the reaction RhF6* → RhF5* + F* on Rh(111) precovered with 9.9 Si per nm², 1.01 nm² cell / rev-vdW-DF2 (remark: further bonds break past the saddle) / Rh-F distance in the transition state (breaking bond) 2.46 Å / magnitude of the transition state's imaginary frequency (rigid slab) 76 cm-1 / net Bader charge on the adsorbate in the transition state -2.61 e / zero-point correction to the forward barrier -0.02 eV